α-cristobalite SiO2(101) slab bearing 4.9 single silanols (≡Si-OH) per square nanometer of surface, band of the bend of OH bonded to Si (mixed with the Si-O stretch of OH bonded to Si; motion of the slab's own bonds; 2 modes per cell) at the reacting site before the step O-H* + SiPh(OMe)3 → O-SiPh(OMe)2* + MeOH, 1.6 nm² cell by rev-vdW-DF2 (remark: not checked against measurements) -> out-of-plane IR intensity per cell 21 km/mol
(2×1) reconstruction of clean Si(001), band of the Si-H stretch of SiH bonded to Ge and two Si (one mode per cell) at the reacting site after the step SiHCl3(g) → SiCl3* + H* (at the two atoms of one dimer (bare Si and bare Ge)), 2.4 nm² cell by DFT-PBEsol (remark: not checked against measurements; the product may have lower forms; rough, from few k-points) -> integrated IR absorption intensity per cell, summed over both in-plane polarisations 8.6 km/mol
amorphous InGaZnO4 slab bearing 6.9 OH per square nanometer of surface, band of the rock of CH3 bonded to C (mixed with the rock of CH2 bonded to C and O; the highest in wavenumber of 3 such; 3 modes per cell) at the reacting site after the step O-H* + Si(OEt)4 → O-Si(OEt)3* + EtOH, 1.2 nm² cell by DFT-PBEsol (remark: not checked against measurements; one small patch, and a learned potential made the glass; the product may have lower forms; rough, from few k-points) -> integrated IR absorption intensity per cell, summed over both in-plane polarisations 210 km/mol
H-terminated Si0.5Ge0.5(100)-(2×1) (one H per dimer atom), band of the bend of GeH bonded to Ge and two Si (mixed with the bend of GeH bonded to two Ge and Si; 4 modes per cell), 1.2 nm² cell by rev-vdW-DF2 (remark: not checked against measurements; one random arrangement of the alloy) -> out-of-plane IR intensity per cell 0.8 km/mol